Calculated properties

Formula & Case & Functional & Remark & Result \\
\hline
the gas-phase ligand exchange Sn(CH3)3Cl + Al(CH3)3 → Sn(CH3)4 + Al(CH3)2Cl & - & CCSD(T)//ωB97X-D3(BJ) & not checked against measurements & ΔH of reaction at 298 K -49.3 kJ mol⁻¹ \\
gas-phase insertion Ti(N(CH3)2)2Cl2 + SiF2 → Ti(N(CH3)2)2(SiClF2)Cl & - & PW6B95-D3(BJ)//ωB97X-D3(BJ) & the same calculation in ωB97M-V missed its lab check on transition metals' reaction enthalpies & ΔH of reaction at 298 K -76.2 kJ mol⁻¹ \\
oxidative addition reaction Ru(CH2CHCH2)2 + Si2H6 → Ru(CH2CHCH2)2(SiH3)2 in the gas phase & - & r²SCAN-D4//ωB97X-D3(BJ) & the same calculation in ωB97M-V missed its lab check on transition metals' reaction enthalpies & ΔH of reaction at 298 K -204.1 kJ mol⁻¹ \\
gas-phase ligand exchange between MoO2F2 and BCl3 to form MoO2ClF and BCl2F & - & CCSD(T)//ωB97X-D3(BJ) & not checked against measurements & ΔH of reaction at 298 K -67.0 kJ mol⁻¹ \\
gas-phase ligand exchange between AlH(CH3)2 and SiF4 to form AlH(CH3)F and SiF3CH3 & - & PW6B95-D3(BJ)//ωB97X-D3(BJ) & not checked against measurements & ΔH of reaction at 298 K -69.4 kJ mol⁻¹ \\
gas-phase abstraction Co(Me-amd)2 + OH → Co(CH3NC(CH2)NCH3)(Me-amd) + H2O & Me-amd: N,N'-dimethylacetamidinate & PBE0-D3(BJ)//ωB97X-D3(BJ) & the same calculation in ωB97M-V missed its lab check on transition metals' reaction enthalpies; a ground state's spin is unsure & ΔH of reaction at 298 K -83.4 kJ mol⁻¹ \\
the gas-phase abstraction RhH(PF3)4 + H → Rh(PF3)4 + H2 & - & PBE0-D3(BJ)//ωB97X-D3(BJ) & the same calculation in ωB97M-V missed its lab check on transition metals' reaction enthalpies & ΔH of reaction at 298 K -106.4 kJ mol⁻¹ \\
gas-phase silylation SiH(N(CH3)2)3 + Si2H6 → CH3N(CH3)SiH(SiH3)N(CH3)CH3 + SiH3N(CH3)2 & - & PBE0-D3(BJ)//ωB97X-D3(BJ) & not checked against measurements & ΔH of reaction at 298 K 32.9 kJ mol⁻¹ \\
the gas-phase ligand exchange WH(O)F3 + AlH3 → WH2(O)F2 + AlH2F & - & PBE0-D3(BJ)//ωB97X-D3(BJ) & not checked against measurements & ΔH of reaction at 298 K -69.2 kJ mol⁻¹ \\
oxidative addition reaction IrCl3 + HI → IrHCl3I in the gas phase & - & r²SCAN-D4//ωB97X-D3(BJ) & the same calculation in ωB97M-V missed its lab check on transition metals' reaction enthalpies; strong spin-orbit coupling is left out & ΔH of reaction at 298 K -78.0 kJ mol⁻¹ \\
gas-phase proton-transfer reaction SiH2ClOH + H2O → SiH2(OH)2 + HCl & - & CCSD(T)//ωB97X-D3(BJ) & - & ΔH of reaction at 298 K -8.8 kJ mol⁻¹ \\
gas-phase proton-transfer reaction SiH3N(CH3)2 + CH3SH → SiH3SCH3 + HN(CH3)2 & - & PW6B95-D3(BJ)//ωB97X-D3(BJ) & - & ΔH of reaction at 298 K -6.2 kJ mol⁻¹ \\
the gas-phase ligand exchange Mo((CH3)3CN)2Cl2 + AlH3 → MoH((CH3)3CN)2Cl + AlH2Cl & - & ωB97M-V//ωB97X-D3(BJ) & not checked against measurements & ΔH of reaction at 298 K -44.9 kJ mol⁻¹; free enthalpy of reaction Δ_rG at 100 °C and 1 bar -53.6 kJ mol⁻¹; free enthalpy of reaction Δ_rG at 200 °C and 1 bar -56.2 kJ mol⁻¹; free enthalpy of reaction Δ_rG at 300 °C and 1 bar -58.8 kJ mol⁻¹; free enthalpy of reaction Δ_rG at 400 °C and 1 bar -61.4 kJ mol⁻¹ \\
gas-phase ligand exchange between HfHF3 and SiH4 to form HfH2F2 and SiH3F & - & PBE0-D3(BJ)//ωB97X-D3(BJ) & not checked against measurements & ΔH of reaction at 298 K 110.6 kJ mol⁻¹ \\
oxidative addition reaction PtCl2(CO)2 + HI → PtHCl2I(CO)2 in the gas phase & - & PBE0-D3(BJ)//ωB97X-D3(BJ) & the same calculation in ωB97M-V missed its lab check on transition metals' reaction enthalpies & ΔH of reaction at 298 K 64.8 kJ mol⁻¹ \\
the gas-phase ligand exchange TiH2I2 + AlH3 → TiH3I + AlH2I & - & PBE0-D3(BJ)//ωB97X-D3(BJ) & not checked against measurements & ΔH of reaction at 298 K 45.9 kJ mol⁻¹ \\
the gas-phase oxidative addition Pt(CH2CHCH2)2 + HCl → PtH(CH2CHCH2)2Cl & - & PW6B95-D3(BJ)//ωB97X-D3(BJ) & the same calculation in ωB97M-V missed its lab check on transition metals' reaction enthalpies; a species has a lower, rearranged form & ΔH of reaction at 298 K 21.0 kJ mol⁻¹ \\
gas-phase ligand exchange between ZrCl4 and GeH4 to form ZrHCl3 and GeH3Cl & - & r²SCAN-D4//ωB97X-D3(BJ) & not checked against measurements & ΔH of reaction at 298 K 141.7 kJ mol⁻¹ \\
the gas-phase ligand exchange RuF5 + Al(C2H5)3 → Ru(C2H5)F4 + Al(C2H5)2F & - & CCSD(T)//ωB97X-D3(BJ) & not checked against measurements & ΔH of reaction at 298 K -354.0 kJ mol⁻¹ \\
the gas-phase protolysis ScCp2Cl + HI → ScCp2I + HCl & - & PBE0-D3(BJ)//ωB97X-D3(BJ) & the same calculation in ωB97M-V missed its lab check on transition metals' reaction enthalpies & ΔH of reaction at 298 K -2.2 kJ mol⁻¹ \\
gas-phase reaction of MoOF4 with CH3CH(CH3)OH giving MoO(CH3CH(CH3)O)F3 and HF & - & CCSD(T)//ωB97X-D3(BJ) & the same calculation in ωB97M-V missed its lab check on transition metals' reaction enthalpies & ΔH of reaction at 298 K -23.8 kJ mol⁻¹ \\
gas-phase addition Mo((CH3)3CN)2Cl2 + H2 → MoH((CH3)3CNH)((CH3)3CN)Cl2 & - & PBE0-D3(BJ)//ωB97X-D3(BJ) & not checked against measurements & ΔH of reaction at 298 K 9.3 kJ mol⁻¹ \\
gas-phase proton-transfer reaction PtCl2(CO)2 + HBr → PtBrCl(CO)2 + HCl & - & PBE0-D3(BJ)//ωB97X-D3(BJ) & the same calculation in ωB97M-V missed its lab check on transition metals' reaction enthalpies & ΔH of reaction at 298 K -21.7 kJ mol⁻¹ \\
gas-phase Ir(Me-amd)(CO)2 + H -> Ir(CH3NC(CH2)NCH3)(CO)2 + H2 & Me-amd: N,N'-dimethylacetamidinate & PW6B95-D3(BJ)//ωB97X-D3(BJ) & the same calculation in ωB97M-V missed its lab check on transition metals' reaction enthalpies & ΔH of reaction at 298 K -37.2 kJ mol⁻¹ \\